SrScSb (space group P4/nmm, #129), neutral Sr self-interstitial (Sr(i)), cell size N_atoms = 24
functional: HISS
density of states within about 0.4 eV of the Fermi level: 0.520 states/eV per atom

Au7Cu2 (space group P-62m), Li substituting for Au (12-fold site), 1 in 21
functional: BEEF-vdW
remark: doubtful
density of states within about 0.4 eV of the Fermi level: 0.302 states/eV per atom

TiFeSi (space group Pnma, #62), neutral Fe vacancy defect (VFe), cell size N_atoms = 24
functional: BEEF-vdW
density of states within about 0.4 eV of the Fermi level: 0.674 states/eV per atom

Y2TiNbSi2 (space group P-4m2, #115), neutral Si vacancy defect (VSi), cell size N_atoms = 24
functional: GGA-PBEsol
density of states within about 0.4 eV of the Fermi level: 0.929 states/eV per atom
spin polarisation near the Fermi level: 4.09 %
net spin moment of the cell: 2.388 μB
largest spin moment on one atom: 0.150 μB

Nb5WC2N4 (space group Imm2, #44), neutral Nb vacancy defect (VNb) (site 3 of 3), cell size N_atoms = 24
functional: HSE
density of states within about 0.4 eV of the Fermi level: 0.262 states/eV per atom

WPt3 (space group Pmmn, #59)
functional: HSE
density of states within about 0.4 eV of the Fermi level: 0.435 states/eV per atom

Zr2V3Al (space group R-3m), Si substituting for Al, 1 in 4
functional: HSE
density of states within about 0.4 eV of the Fermi level: 1.075 states/eV per atom

ZrPdIn5 (space group P4/mmm, #123)
functional: r²SCAN
density of states within about 0.4 eV of the Fermi level: 0.427 states/eV per atom

Sr5Zn6 (space group C2/m, #12), substitutional Mg impurity at the Zn site (MgZn) (site 3 of 3), 1/18 substitution
functional: vdW-DF-cx
density of states within about 0.4 eV of the Fermi level: 0.818 states/eV per atom

TiMo2VS8 (space group P3m1), Ta substituting for Mo (site 1 of 2), 1 in 6
functional: v2-sregTM
density of states within about 0.4 eV of the Fermi level: 0.303 states/eV per atom
spin polarisation near the Fermi level: -13.60 %
net spin moment of the cell: 2.727 μB
largest spin moment on one atom: 0.891 μB

W2FeB2 (space group P4/mbm), Ni substituting for Fe, 1 in 6
functional: optB88-vdW
density of states within about 0.4 eV of the Fermi level: 0.516 states/eV per atom
spin polarisation near the Fermi level: -27.33 %
net spin moment of the cell: 8.227 μB
largest spin moment on one atom: 1.561 μB

PoSe3 (space group Im-3m), Ag substituting for Po, 1 in 16
functional: GGA-PBEsol
remark: doubtful: the k-mesh, or the interpolation on it, may be too coarse
density of states within about 0.4 eV of the Fermi level: 0.420 states/eV per atom

Hf3TiMo4N4 (space group I4mm, #107)
functional: r2SCAN+D3(BJ)-ATM
density of states within about 0.4 eV of the Fermi level: 0.433 states/eV per atom
energy of mixing from HfMoN and TiMoN in the P4/nmm structure: 13.37 meV/atom

Rb2TcF6 (space group P-3m1), neutral F vacancy, 27-atom cell
functional: HSE
remark: doubtful: the average over energy may be far from the value at the Fermi level itself, and can even change the other way
density of states within about 0.4 eV of the Fermi level: 0.411 states/eV per atom

Si2C (space group I4_1/amd, #141)
functional: HSE
density of states within about 0.4 eV of the Fermi level: 0.091 states/eV per atom

Hf4NiSi (space group P4/mcc, #124), neutral Hf vacancy defect (VHf), cell size N_atoms = 24
functional: GGA-PBEsol
density of states within about 0.4 eV of the Fermi level: 0.940 states/eV per atom

Y3CuGa2Al3 (space group P31m, #157), neutral Y antisite on the Ga site (YGa), cell size N_atoms = 27
functional: v2-sregTM
density of states within about 0.4 eV of the Fermi level: 0.479 states/eV per atom

ThIr2Ge2 (space group Cmme, #67), substitutional As impurity at the Ge site (AsGe) (5-fold site), 1/12 substitution
functional: r²SCAN
density of states within about 0.4 eV of the Fermi level: 0.462 states/eV per atom

Hf2Zr7 (space group P-62m, #189)
functional: HISS
density of states within about 0.4 eV of the Fermi level: 0.729 states/eV per atom

Hf3VC2As2 (space group P3m1, #156), neutral Hf vacancy defect (Va(Hf)) (site 1 of 3), cell size N_atoms = 32
functional: HSE
density of states within about 0.4 eV of the Fermi level: 0.362 states/eV per atom

Ru9Ir7 (space group P3m1), Pd substituting for Ru (site 7 of 9), 11.1% Pd
functional: vdW-DF-cx
density of states within about 0.4 eV of the Fermi level: 0.982 states/eV per atom

purple plague (AuAl2) (space group Fm-3m, #225), substitutional Nb impurity at the Au site (NbAu), 1/8 substitution
functional: HSE
density of states within about 0.4 eV of the Fermi level: 0.250 states/eV per atom

Y2Rh3Ge (space group R-3m, #166), substitutional Ga impurity at the Ge site (GaGe), 1/4 substitution
functional: WC
density of states within about 0.4 eV of the Fermi level: 0.540 states/eV per atom

Ti2AlN (space group P6_3/mmc, #194)
functional: rMS-RPBEl
density of states within about 0.4 eV of the Fermi level: 0.420 states/eV per atom